| Crystal | System | Method | d(Ge–Si) in the product (shorter of the two new bonds) [Å] | Longer of the two new Ge-Si bond distances in the product [Å] |
|---|---|---|---|---|
| clean adatom-covered Si(111)-(2×2) surface | reaction Ge2H6(g) → GeH3* + GeH3* (dissociative adsorption; GeH3 goes to the Si rest atom and GeH3 to the Si adatom) at an adatom and the nearest rest atom (bare Si and bare Si), 1.54 nm² supercell | r2SCAN+rVV10 | 2.38 | 2.39 |